Calculated properties

compound & case & method & remark & result \\
\hline
polar o-ZrO$_2$ with 6.25% of the cations replaced by Y and 1.56% of the O sites left vacant as compensation & (001) film at +2% biaxial strain, one quasi-random Zr30Y2O63 cell, single domain, axis 1 the long one and 3 along the polarization as counted from fluorite & r²SCAN & not checked against measurements & piezoelectric strain coefficient d$_{33}$,f of a clamped thin film, normal to the film plane -5.86 pm/V \\
polar o-Hf$_{0.5}$Zr$_{0.5}$O$_2$ with 6.25% of the cations replaced by Ca and 3.12% of the O sites left vacant as compensation & (001) film at +2% biaxial strain, one quasi-random Hf15Zr15Ca2O62 cell, single domain, axis 1 the long one and 3 along the polarization as counted from fluorite & r²SCAN & not checked against measurements & piezoelectric strain coefficient d$_{33}$,f of a clamped thin film, normal to the film plane -4.91 pm/V \\
wurtzite GaN with Mg on 8.33% of the cation sites and Zr on 8.33% of the cation sites & (0001) film at +2% biaxial strain, one quasi-random Ga40Mg4Zr4N48 cell, single domain & GGA-PBEsol & the same calculation in r2SCAN+rVV10 missed its lab check & piezoelectric strain coefficient d$_{33}$,f of a clamped thin film, normal to the film plane 5.88 pm/V \\
polar orthorhombic (Pca21) Hf0.5Zr0.5O2 with La on 12.5% of the cation sites and Nb on 12.5% of the cation sites & stress-free, one quasi-random Hf12Zr12La4Nb4O64 cell, single domain, axis 1 the long one and 3 along the polarization as counted from fluorite & GGA-PBEsol & not checked against measurements; linear only in small strains & piezoelectric strain coefficient d33,f of a laterally clamped film, along c -19.97 pm/V \\
wurtzite AlN with B on 8.33% of the cation sites & (0001) film at +3% biaxial strain, one quasi-random Al44B4N48 cell, single domain & r²SCAN & the same calculation in r2SCAN+rVV10 missed its lab check & piezoelectric strain coefficient d$_{33}$,f of a clamped thin film, normal to the film plane 6.78 pm/V \\
polar o-Hf$_{0.5}$Zr$_{0.5}$O$_2$ with 18.8% of the cations replaced by Sb and 4.69% of the O sites left vacant as compensation & stress-free, one quasi-random Hf13Zr13Sb6O61 cell, single domain, axis 1 the long one and 3 along the polarization as counted from fluorite & GGA-PBEsol & not checked against measurements & piezoelectric strain coefficient d33,f of a laterally clamped film, along c -3.65 pm/V \\
Gd-doped wurtzite AlN with Gd on 16.7% of cation sites & (0001) film at +3% biaxial strain, one quasi-random Al40Gd8N48 cell, single domain & LDA & the same calculation in r2SCAN+rVV10 missed its lab check & piezoelectric strain coefficient d$_{33}$,f of a clamped thin film, normal to the film plane 10.21 pm/V \\
polar o-HfO$_2$ with 6.25% of the cations replaced by Sn & (001) film at -2% biaxial strain, one quasi-random Hf30Sn2O64 cell, single domain, axis 1 the long one and 3 along the polarization as counted from fluorite & r²SCAN+rVV10 & not checked against measurements & piezoelectric strain coefficient d$_{33}$,f of a clamped thin film, normal to the film plane -2.09 pm/V \\
wurtzite GaN with Gd on 16.7% of the cation sites & (0001) film at -2% biaxial strain, one quasi-random Ga40Gd8N48 cell, single domain & LDA & the same calculation in r2SCAN+rVV10 missed its lab check & piezoelectric strain coefficient d$_{33}$,f of a clamped thin film, normal to the film plane 2.47 pm/V \\
polar orthorhombic (Pca21) HfO2 with Si on 6.25% of the cation sites & (111) film at 0% biaxial strain, one quasi-random Hf30Si2O64 cell, single domain, axis 1 the long one and 3 along the polarization as counted from fluorite & r²SCAN & not checked against measurements & piezoelectric strain coefficient d$_{33}$,f of a clamped thin film, normal to the film plane -4.54 pm/V \\
wurtzite AlN with Mg on 25% of the cation sites and Ta on 12.5% of the cation sites & (0001) film at +1% biaxial strain, one quasi-random Al30Mg12Ta6N48 cell, single domain & r²SCAN+rVV10 & this method missed its lab check & piezoelectric strain coefficient d$_{33}$,f of a clamped thin film, normal to the film plane 11.77 pm/V \\
polar o-ZrO$_2$ with 6.25% of the cations replaced by Ge & (001) film at 0% biaxial strain, one quasi-random Zr30Ge2O64 cell, single domain, axis 1 the long one and 3 along the polarization as counted from fluorite & r²SCAN+rVV10 & not checked against measurements & piezoelectric strain coefficient d$_{33}$,f of a clamped thin film, normal to the film plane -4.96 pm/V \\